Simulation summary

We ran PBEsol+D3 on KBaI3 (R-3) (remark: doubtful: it includes the strain energy of another functional's geometry) and found that its energy of formation is -1.92 eV per atom.

When La2Ag4MgTl (P4/mmm) is calculated with DFT (r2SCAN), the density is 8.190 g/cm³, the mean distance to the nearest neighbour is 3.115 Å, the lattice constant a is 5.093 Å, the lattice constant c is 7.332 Å and the mean distance from the Tl site to its 8 nearest neighbours is 3.184 Å.